First-principles data

With WC, we obtain for GaVO4 (gallium vanadate) in P2/c, no. 13 a calculated minimum direct band gap of 1.464 eV.